{"formula": "V_Si(H)_4 complex in the near-interface region of Si3N4 on Si(001)", "case": "in the silicon, 1.2 Å away from interface 1", "xc": "HISS", "remark": "one site in one model; shallow levels aren't counted", "equilibrium charge state for any Fermi level position in the Si gap [e]": 0.00}
{"formula": "SiH2CH3 adsorbed on the CH3-precovered Si-terminated Mo3Si(110) surface (7.4 CH3/nm²)", "case": "slab cell with a surface area of 1.35 nm²", "xc": "optB88-vdW//rev-vdW-DF2", "remark": "the same calculation in rev-vdW-DF2 missed its lab check on clean surfaces; the layer has a lower arrangement that the search missed", "formation energy w.r.t. CH4(g) + SiH4(g) + H2(g) [eV]": -0.07, "adsorption energy penalty vs. the clean surface (positive = weaker binding) [eV]": 0.82}
{"formula": "the reaction cyclo[C(CH2CH3)CH2CH2CH2CH]* → cyclo[C(CH2CH3)CH2CH2CHCH]* + H* on Rh(100)", "xc": "harmonic transition-state theory on RPBE//rev-vdW-DF2", "remark": "the reactant is unbound in this method, so this means little", "lg(k_fwd/s⁻¹) at 200 °C": 10.4, "lg(k_fwd/s⁻¹) at 300 °C": 10.9, "lg(k_fwd/s⁻¹) at 400 °C": 11.3}
{"formula": "Si vacancy with added H near the interface of nitrided SiO2 on 4H-SiC(11-20)", "case": "interface 1, 2.2 Å inside the 4H-SiC", "xc": "DFT-HSE06", "remark": "one site in one model; the passivant doesn't stay bonded at the defect; the defect moves or rebonds away from this site; its depth differs with its charge", "net spin magnetic moment in charge state +2 [μB]": 1, "minimum bond length at the H atom (H–N bond), charge state +2 [Å]": 1.027, "IAO-based partial atomic charge on H at total charge +2 [e]": 0.33, "highest Hirshfeld atomic spin density, on C, q = +2 [μB]": 0.53}